## Mg₈In₃Bi₂ in Cmmm
DFT (r2SCAN) results
Bader partial charge averaged over Mg sites: 1.44 e
Bader partial charge averaged over In sites: -2.24 e
Bader partial charge averaged over Bi sites: -2.38 e

## AgInS₂ in R3̄m
hybrid DFT (HSE06) results
calculated band gap: 1.94 eV
experiment: AgInS2 (phase not stated): band gap = 1.9 eV